Calculated properties

Rh$_4$Co (I4/m), (110) face, 4.2 Å slab by EV93 -> work function 3.96 eV
Sr$_3$As$_2$ (tristrontium diarsenide) (C2/m) by HSE06 -> calculated widest gap near the Fermi level 0.699 eV, calculated gap between filled and empty levels 0.699 eV